Simulation summary

4H-carborundum, Ti incorporated on the Si sublattice paired with the H interstitial (Ti_Si–H_i), 4H polytype, charge 0, spin 1/2, on the quasi-cubic site of Si, about Cs symmetry, nucleus: C with 3 Si at 1.83 to 1.85 Å and 1 Ti at 1.98 Å, 1.98 Å from the atom with the most spin, mean of 2 alike | r2SCAN on HSE06 geometries (remark: this charge is never the stable one; in a test radical the isotropic part was over 25% off the all-electron value) | ¹³C isotropic hyperfine parameter a_iso: -8.53 MHz | dipolar part of the ¹³C hyperfine interaction, (A∥ − A_iso)/2: -0.57 MHz
cubic diamond (carbon), substitutional Be paired with substitutional S (Be_C–S_C), charge -1, spin 1/2, about Cs symmetry, nucleus: C with 4 C at 1.54 to 1.56 Å, 2.96 Å from the atom with the most spin | HSE06 | ¹³C isotropic hyperfine parameter a_iso: 27.3 MHz | dipolar part of the ¹³C hyperfine interaction, (A∥ − A_iso)/2: 1.05 MHz | atomic spin population (Voronoi partitioning): 0.011 electrons | net s-electron spin within the atom's projector augmented-wave sphere: 0.003 electrons | integrated p spin density inside the atomic PAW sphere: 0.003 electrons
monoclinic hafnium(IV) oxide, C incorporated on the O sublattice paired with Y incorporated on the Hf sublattice (C_O–Y_Hf), charge +2, spin 1/2, on the O site with 3 Hf at a mean 2.08 Å, about C1 symmetry, nucleus: C with 2 O at 1.37 to 1.41 Å, 2 Hf at 2.30 to 2.52 Å and 1 Y at 2.66 Å, part of the defect and with the most spin | r2SCAN on HSE06 geometries (remark: in a test radical the isotropic part was over 25% off the all-electron value) | ¹³C isotropic hyperfine parameter a_iso: 130 MHz | dipolar part of the ¹³C hyperfine interaction, (A∥ − A_iso)/2: 61.6 MHz
corundum (aluminum(III) oxide), C incorporated on the O sublattice paired with F incorporated on the O sublattice (C_O–F_O), charge +1, spin 1, about C1 symmetry, nucleus: C with 4 Al at 1.93 to 2.10 Å, part of the defect and with the most spin | r2SCAN on HSE06 geometries (remark: the ground state is unsure; in a test radical the isotropic part was over 25% off the all-electron value) | ¹³C isotropic hyperfine parameter a_iso: 73.1 MHz | dipolar part of the ¹³C hyperfine interaction, (A∥ − A_iso)/2: -34.8 MHz